{"compound": "PbZn4Se5", "space_group": "I4/mmm", "method": "PET-OMat-S (machine-learned potential)", "V/N [Å³/atom]": 22}